{"formula": "free pair of neutral rhodium and platinum atoms", "case": "lowest state found, E(AB) − E(A) − E(B)", "xc": "scalar-relativistic MP2", "remark": "not checked against measurements; lacks spin-orbit coupling, which matters here", "interaction energy ΔE_int at 1.1 Å [eV]": 155.5, "interaction energy ΔE_int at 1.2 Å [eV]": 96.14, "interaction energy ΔE_int at 1.3 Å [eV]": 59.62, "interaction energy ΔE_int at 1.4 Å [eV]": 35.52, "interaction energy ΔE_int at 1.5 Å [eV]": 20.25, "interaction energy ΔE_int at 1.6 Å [eV]": 10.66}
{"formula": "the aqueous oxidation of the Si-H bond of Si(GeH3)(OH)2-H (a cluster model of SiGe) by H2O2", "case": "3 further explicit waters, etchant at 1 mol/L, multistep oxidation", "xc": "ωB97M-V/SMD//B3LYP-D4", "remark": "this method missed its lab check; the change with temperature is unreliable", "Gibbs free energy of activation ΔG‡ at 80 °C for the greatest climb from the reactants or any previously reached minimum [kJ/mol]": 136.0, "lg(k/s⁻¹) per bond from Eyring theory at 80 °C and c(etchant) = 1 mol/L": -7.3}
{"formula": "gas-phase dissociation HfBr(NMe2)⁻ → HfBr⁻ + NMe2", "xc": "ωB97M-V//ωB97X-D3(BJ)", "remark": "not checked against measurements", "0 K dissociation energy [eV]": 4.16}
{"formula": "H2O adsorbed on dried amorphous SiO2, with strained, exposed Si and 1.4 free OH per nm²", "case": "coverage 0.69 per nm², intact", "xc": "CCSD(T)-corrected RPA+rSE//r²SCAN+rVV10", "remark": "this method missed its lab check; one small patch, and a learned potential made the glass; the surface is metastable, as it has a lower form; at best metastable, as a reacted form is lower in r2SCAN+rVV10", "adsorption energy (negative if bound) [eV]": -1.03}
{"formula": "orthorhombic ZrIrSi (zirconium iridium silicide)", "sg": "No. 62", "case": "r2SCAN cell and atomic positions, with c > a > b", "xc": "PBEsol + Boltzmann transport with a constant mean free path", "remark": "the same calculation in r2SCAN missed its lab check; the mean Hall coefficient's sign depends on the scattering that is assumed", "normal Hall coefficient at 295 K (low field along a, negative for n-type conduction) [×10⁻¹⁰ m³/C]": -0.710, "low-field ordinary Hall constant at 295 K for a field applied along the b direction (positive if hole-like) [×10⁻¹⁰ m³/C]": 1.74, "weak-field ordinary Hall constant at 295 K for a c-axis field (positive if hole-like) [×10⁻¹⁰ m³/C]": -0.843, "orientation-averaged normal Hall coefficient at 295 K (low field, negative for n-type conduction) [×10⁻¹⁰ m³/C]": 0.063}
{"formula": "diamond cubic elemental silicon", "sg": "No. 227", "case": "fluorine interstitial neighboring substitutional indium (F_i–In_Si), charge 0, C1 but nearly Cs symmetry, atom: the defect's F, with 1 Si and 1 In as neighbours", "xc": "DFT-r2SCAN", "single-atom spring constant k_max along the stiffest direction with all other atoms clamped [eV/Å²]": 29.4, "middle eigenvalue of the on-site force-constant matrix with all other atoms held fixed [eV/Å²]": 2.16, "lowest eigenvalue of the single-atom Hessian (all other atoms frozen) [eV/Å²]": 0.86}
{"formula": "Ru(10-15) slab with an Al(CH3) adsorbate layer", "case": "surface cell area 1.35 nm²", "xc": "rev-vdW-DF2", "work function at a coverage of 0.7 per nm² [eV]": 4.88, "average QTAIM (Bader) charge per adsorbate at 0.7 nm⁻² [e]": 1.04, "work function at a coverage of 3.0 per nm² [eV]": 4.92, "average QTAIM (Bader) charge per adsorbate at 3.0 nm⁻² [e]": 1.04, "work function at a coverage of 4.4 per nm² [eV]": 4.81, "average QTAIM (Bader) charge per adsorbate at 4.4 nm⁻² [e]": 1.01}
{"formula": "the transition state for diffusion of O into the Pd(100) surface", "case": "1.6 O atoms/nm², between its most stable site on the surface and that up to 2.15 Å deep", "xc": "rev-vdW-DF2", "maximum host-atom displacement [Å]": 0.84, "strain energy in the host matrix [eV]": 1.15}
{"formula": "P42/nmc-phase HfO2 with 3.12% O-site vacancies left uncompensated", "case": "supercell of Hf32O62, σij = 0 for all components", "xc": "DFT-r2SCAN", "remark": "the same calculation in r2SCAN+rVV10 missed its lab check", "E − E_Pca2_1 [meV per formula unit]": 75.1}
{"formula": "Mo(321) slab with a CHC adsorbate layer", "case": "surface cell area 1.11 nm²", "xc": "optB88-vdW//rev-vdW-DF2", "ΔEf per adsorbate at 0.9 nm^-2 vs. CH4(g) and H2(g), mean [eV]": 1.23, "ΔEf per adsorbate at 2.7 nm^-2 vs. CH4(g) and H2(g), mean [eV]": 1.08, "ΔEf per adsorbate at 3.6 nm^-2 vs. CH4(g) and H2(g), mean [eV]": 1.13, "ΔEf per adsorbate at 4.5 nm^-2 vs. CH4(g) and H2(g), mean [eV]": 1.13, "ΔEf per adsorbate at 5.4 nm^-2 vs. CH4(g) and H2(g), mean [eV]": 1.17, "ΔEf per adsorbate at 7.2 nm^-2 vs. CH4(g) and H2(g), mean [eV]": 1.57}
{"formula": "monoclinic HfO2", "sg": "P21/c", "case": "C on O's site next to C on O's site, charge -2, at a 4-fold site of O and a 3-fold site of O, C1 symmetry, local vibrational mode: the 2nd highest of 2", "xc": "PBEsol at r²SCAN's lattice", "remark": "its lab check passed, but had no case like this; may lie within the host's longitudinal optical band", "harmonic frequency ω [cm-1]": 812}
{"formula": "abstraction reaction TiF4 + H → TiF3 + HF in the gas phase", "xc": "transition-state theory with Eckart tunneling on CCSD(T)//ωB97X-D3(BJ)", "remark": "not checked against measurements; its basis overbinds saddles with such heavy atoms, so the barrier is probably too low", "log10 rate constant (cm3 molecule-1 s-1, 100 °C, high-P limit)": -22.4, "log10 rate constant (cm3 molecule-1 s-1, 200 °C, high-P limit)": -19.8, "log10 rate constant (cm3 molecule-1 s-1, 300 °C, high-P limit)": -18.0, "log10 rate constant (cm3 molecule-1 s-1, 400 °C, high-P limit)": -16.8}
{"formula": "gas-phase reaction Ti(MeCp)(OtBu)3 → Ti(MeCp)(OH)(OtBu)2 + Me2C=CH2", "xc": "PBE0-D3(BJ)", "modulus of the imaginary harmonic frequency of the transition structure [cm-1]": 1070, "breaking C-H bond length in the transition state [Å]": 1.203, "breaking O-C bond length in the transition state [Å]": 2.309, "RTS(O-H) for bond formation [Å]": 1.530}
{"formula": "ethylenediamine-mediated aqueous Si–N bond hydrolysis in the Si(OH)3-N(SiH3)2 cluster model of SiN_x", "case": "explicit solvation by 3 further H2O, 1 mol dm⁻³ etchant, by an associative mechanism", "xc": "ωB97M-V/SMD//B3LYP-D4", "remark": "this method missed its lab check; the change with temperature is unreliable; ωB97M-V's Si-N barriers are far below those from measured etch rates", "Gibbs free energy of activation ΔG‡ at 80 °C for the greatest climb from the reactants or any previously reached minimum [kJ/mol]": 75.9, "lg(k/s⁻¹) per bond from Eyring theory at 80 °C and c(etchant) = 1 mol/L": 1.6}
{"formula": "hydrogenated amorphous silicon carbonitride (SiCN:H) with 39% H (modelled as Si36N22C28H54)", "case": "reaction Si-N + H2S → Si-SH + H-N of one molecule with one Si-N bond, at one 1.79 Å bond picked for a low product, with the attacked Si bonded to 4 N, and the leaving N to 3 Si at angles of 112° and 127° to the bond", "xc": "PBE0-D3(BJ) on r²SCAN+rVV10 geometries", "remark": "the glass is a bond-switching model", "calculated zone-center band gap of the bare supercell before adding the molecule [eV]": 5.46, "calculated Γ-point band gap of the supercell in the pre-reaction complex [eV]": 5.47, "calculated Eg (Γ point, TS) [eV]": 5.38, "calculated band gap Eg of the simulation cell (Γ point, product) [eV]": 5.48}
{"formula": "Ir(111), with a quarter layer of O in fcc hollows (2×2)", "case": "surface Ir atom (bonded to 9 Ir, and to O of the adsorbate; 1.2 Å below the adsorbate-free surface's top heavy atom) beside reacted H2O2 (split into 2 × OH (on Ir)), coverage 0.98 per nm²", "xc": "PBEsol ΔSCF on r²SCAN+rVV10 geometries", "remark": "other products may be lower", "EB(Ir 4f7/2) (EF = 0, calibrated to one experimental line) [eV]": 60.68, "EB(Ir 4f7/2) − EB(substrate Ir 4f7/2) [eV]": -0.13}
{"formula": "wurtzite gallium(III) nitride", "sg": "No. 186", "case": "tungsten interstitial (W_i), net magnetization 1 μB (q = +1), 0 μB (q = 0)", "xc": "DFT-HSE06", "remark": "the same atoms are lower as another defect; such energies were too low in their lab check", "optical ionization energy (vertical) for electron detrapping from charge 0 [eV]": 0.98, "vertical optical emission energy, defect to valence band, charge 0 before capture [eV]": 2.23}
{"formula": "gas-phase reaction Si(CH3)2(N(CH3)2)2 + Si(NH2)4 → Si(CH3)2(NH2)(N(CH3)2) + Si(NH2)3(N(CH3)2)", "case": "second reactant: a molecular model of an amino group; surface modeled: silicon nitride", "xc": "ωB97X-D3(BJ)", "molar entropy of the transition structure for elementary step 1 of 2 on the singlet PES relative to the separated reactants (298 K, 1 bar) [J/(mol K)]": -214.4, "ZPE(TS) − ΣZPE(separated reactants) for step 1 of 2 on the singlet path [kJ/mol]": 13.1}
{"formula": "shorted capacitor of polar (Pca21) Hf0.5Zr0.5O2 (001) on W(110) and under Mo(110)", "case": "8 cation planes thick, ordered alloy, bcc W and bcc Mo strained to fit the film, abrupt single-domain model, polarization counted from cubic fluorite, at the bottom electrode", "xc": "PBEsol with a finer k-mesh on r²SCAN+rVV10 geometries", "remark": "the same calculation in r2SCAN+rVV10 missed its lab check; sensitive to the k-mesh; includes any change in the interface's bonding", "n-type SBH difference between polarization states (away from minus toward the electrode) [eV]": -0.30}
{"formula": "initially bare CoSi2(111), ending in a Si-Co-Si trilayer, after adsorbing 3.6 H per nm²", "case": "reaction 1/2 H2(g) → H(surface), 1.10 nm² surface cell", "xc": "r²SCAN+rVV10", "remark": "not checked against measurements", "mean energy change of the reaction on going from zero to this coverage [eV]": -0.65, "mean reaction energy between 0.9 nm⁻² and this coverage [eV]": -0.67}
{"formula": "the aqueous cleavage of the Si-N bond of Si(NHSiH3)(OH)2-NHSiH3 (a cluster model of silicon nitride) by HF", "case": "3 further explicit waters, etchant at 1 mol/L, an alternative to the lowest path found, associative path", "xc": "LC-ωPBE-D3(BJ)/SMD//B3LYP-D4", "remark": "this method missed its lab check; ωB97M-V's Si-N barriers are far below those from measured etch rates", "Gibbs free energy of activation ΔG‡ at 25 °C for the greatest climb from the reactants or any previously reached minimum [kJ/mol]": 61.2}
{"formula": "interstitial N at the metastable form of the coincidence interface of Si-terminated NiSi2(111) with N-terminated TiN(111)", "case": "interfacial solute density of one atom per 0.88 nm², 7:12 surface cells in coincidence at 10.9°, TiN side strained by -2.8% and -2.8%", "xc": "DFT-r2SCAN", "remark": "this method missed its lab check; an idealized interface, with no sites tried inside the TiN; the clean interface may be only metastable; the conductor would break within itself first; the fracture surfaces are metastable", "ΔW_sep per solute atom (Rice-Wang), solute on the TiN fracture surface, negative for embrittlement [eV]": 0.59, "ΔW_sep/A, solute on the TiN fracture surface [J/m²]": 0.11}
{"formula": "reaction Al(CH3CH(CH2)CH3)3(g) + Ir(CH2CHCH2)3(g) → IrAl(s) + 7 CH3CCH(g) + 7 H2(g)", "xc": "RPBE//rev-vdW-DF2", "remark": "this method missed its lab check, putting depositions too far uphill", "ΔE_elec of reaction [eV]": 11.53, "ΔG at 200 °C with each gas at 1 bar [eV]": 1.06, "ΔG at 300 °C with each gas at 1 bar [eV]": -0.73, "ΔG at 400 °C with each gas at 1 bar [eV]": -2.52}
{"formula": "unsupported 5-cation-layer (111) slab cleaved from ferroelectric o-ZrO2 (Pca21)", "case": "polar axis along c, 2 H2O adsorbed on each surface per 46 Å² cell", "xc": "LDA on r²SCAN+rVV10 geometries", "remark": "the same calculation in r2SCAN+rVV10 missed its lab check; includes the effect of the field from its faces' net charge; it may have no barrier to the lower form; only metastable", "[E(slab + n H2O) − E(bare slab) − n E(H2O)]/n [eV]": -1.674}